DFT results

* OH/H-terminated GaN(101̄0) (one OH per surface Ga, one H per surface N), etch step *Ga + *NH + HCl(g) + H2O(g) → *Ga-Cl + *NH-H + H2O(g) (HCl splitting its H-Cl bond over Ga and NH, with H2O as the proton's relay), 0.99 nm² cell: HSE06-D3(BJ)//r²SCAN+rVV10 slab LUMO energy vs. vacuum after reaction, with any gas-phase product removed -3.64 eV
* HfO₂:Pb (Pca2₁, 3.12% cation-site substitution, 1.56% of O sites vacant for charge balance), stress-free, one quasi-random Hf31PbO63 cell, lowest unconstrained path found for polarization reversal in 32 formula units: r²SCAN+rVV10 (remark: not checked against measurements) polarisation switching barrier 57.5 meV per formula unit
* c-Ge (Fd-3m) at a substitutional Ga doping level of 2.0×10²⁰ cm⁻³ (atomic fraction 0.463%), periodic array of neutral dopants, at the undoped r2SCAN lattice, no spin-orbit coupling, conduction band edge taken at L: TASK on r²SCAN geometries (remark: not checked against measurements) valence band maximum relative to the Fermi level 0.167 eV, energy difference between the conduction band edge and the Fermi level (Ec − EF) 0.941 eV
* ZrN (Fm3̄m), unsupported 1.37-nm-thick nanosheet with (100) faces, made, 6 atomic layers: PBEsol on rescaled r²SCAN geometries (remark: not checked against measurements) energy per atom relative to the bulk crystal at 0 K 0.170 eV atom⁻¹, excess energy normalized by the nominal surface area at 0 K 1.58 J/m²
* reaction chain-C6* → CCCCC* + C* on Ru/Si-terminated CsCl-type RuSi(110), chain-C6: a chain of bare carbon atoms: optB88-vdW//rev-vdW-DF2 (remark: the same calculation in rev-vdW-DF2 missed its lab check; the surface itself rearranges; a much lower path may exist) forward activation barrier from the adsorbed reactant 1.95 eV
* bare TiN(100) versus amorphous SiO2 with 4.1 OH per nm², initial uptake of HfCl4 after the inhibitor butylphosphonic acid (100 Pa; a full layer wherever it stays), precursor at 10 Pa: transition-state theory on r²SCAN+rVV10 (no better than guessing on published processes) (remark: this method missed its lab check on sticking probabilities; first steps on ideal surfaces, not a film's selectivity; one patch of a glass that a learned potential made; the slab has a lower form; this approach missed its lab check on selectivity; uptake on SiO2 may be too high; uptake on TiN(100) may be too low) log10 of the uptake rate on TiN(100) over that on SiO₂ at 150 °C -61.0, log10 of the uptake rate on TiN(100) over that on SiO₂ at 250 °C -50.3, log10 of the uptake rate on TiN(100) over that on SiO₂ at 350 °C -43.0
* aqueous-phase B–O hydrolysis of the borosilicate glass model BF₂–OSi(OH)₃ with H₃O⁺ as the acid, 3 further explicit waters, etchant at 1 mol/L, associative path: LC-ωPBE-D3(BJ)/SMD//B3LYP-D4 (remark: this method missed its lab check; the change with temperature is unreliable; rough, as its top isn't a saddle; a lower path may exist; probably too high, as the hydronium must stay beside the bond) log10 of the Eyring rate constant per bond (s⁻¹) at 80 °C and 1 M etchant 4.2, log10 of the Eyring rate constant per bond (s⁻¹) at 160 °C and 1 M etchant 4.0
* diamond (C), substitutional O, charge +1, spin 1/2, about C3v symmetry, nucleus: C with 4 C at 1.53 to 1.54 Å, 3.71 Å from the atom with the most spin, mean of 3 alike: DD-PBE0 on HSE06 geometries A_iso(¹³C) 11.0 MHz, anisotropic ¹³C HFC A_aniso (A∥ = A_iso + 2A_aniso) 1.41 MHz, net unpaired spin inside the atomic Voronoi polyhedron 0.010 electrons
* amorphous SiO₂ with an orthorhombic Hf₀.₅Zr₀.₅O₂(100) overlayer, O atom (bonded to 2 Zr at 2.04 to 2.16 Å and 1 Hf at 2.07 Å; 2.4 Å from the defect's centre; 2.9 Å into the orthorhombic Hf0.5Zr0.5O2 from the interface) at an O vacancy (charge 0; 1.8 Å into the orthorhombic Hf0.5Zr0.5O2 from the interface) in a stack: PBEsol ΔSCF on HSE06 geometries (remark: atoms' shifts narrowly missed their lab check; one small model of the interface; the alloy is an ordered stand-in) O 1s core-level shift relative to the same atom in the defect-free structure 0.31 eV, initial-state component of the O 1s CLS vs. the same atom in the defect-free cell 0.32 eV, O 1s chemical shift due to final-state effects, relative to the same atom in the defect-free system -0.01 eV
* single W adatom on the Cu(100) surface whose outermost layer is one-quarter Mn: PBEsol (remark: the same calculation in r2SCAN+rVV10 missed its lab check on metal adatoms; the adatom is metastable, as it's lower once it enters or rearranges the surface; functionals disagree on its spin; the added element's arrangement is assumed) Ead, free-atom reference (negative for exothermic adsorption) -5.495 eV
* single sulfur atom substituted into the iridium lattice 3.8 Å beneath the (100) face: RPBE on rescaled rev-vdW-DF2 geometries (remark: the same calculation in rev-vdW-DF2 missed its lab check on pure metals; the real surface reconstructs, unlike this one) S_Ir defect formation energy with chemical potentials from gas-phase H₂S minus H₂ for S and the elemental solid for Ir 2.96 eV
* polar orthorhombic (Pca21) HfO2 with Mg on 3.12% of the cation sites and compensating vacancies on 1.56% of the O sites, (111) film at -2% biaxial strain, one quasi-random Hf31MgO63 cell, single domain, axis 1 the long one and 3 along the polarization as counted from fluorite: r2SCAN (remark: not checked against measurements) elastic constant C11 423 GPa, elastic constant C22 420 GPa, elastic constant C33 413 GPa, elastic constant C23 142 GPa, elastic constant C13 133 GPa, elastic constant C12 170 GPa
* InGaZnO4 (P2/m), vacancy of O next to a vacancy of O, with its cations ordered, on the O site with 3 In + 1 Zn neighbours at a mean 2.12 Å and the O site with 3 In + 1 Zn neighbours at a mean 2.12 Å, net spin 1 μB at charge +1 and 0 μB at charge 0, in a metastable form at charge 0: HSE06 (remark: one charge is never the lowest (negative U)) E(0/+1) - E_VBM 2.97 eV, E_CBM - E(0/+1) 0.05 eV
* amorphous HfO₂ with 6.7×10¹⁴ OH/cm², reaction HCOOH → O2CH* + H* (by O-H scission), 1.19 nm² cell, gas at 10 Pa: transition-state theory on r²SCAN+rVV10 (remark: this method missed its lab check on sticking probabilities; one patch of a glass that a learned potential made; the saddle may be that of another motion; with estimated vibrations) log10 of the first-order pre-exponential factor for reaction of the adsorbed species in s⁻¹ at 250 °C 13.0, lg(k/s⁻¹) for the reaction starting from the adsorbed state, 250 °C 9.1
* gaseous MnO3, name: manganese trioxide: PBE0-D3(BJ)//ωB97X-D3(BJ) (remark: the double hybrid and the other functionals disagree) IP_vert 12.31 eV
* ZnTe (F4̄3m), (110) antiphase boundary, after sliding sideways from the ideal structure, under 3% compressive strain along the plane's normal, counting the work against that constant stress: r2SCAN (remark: not checked against measurements) fault energy per unit area 1225 mJ/m²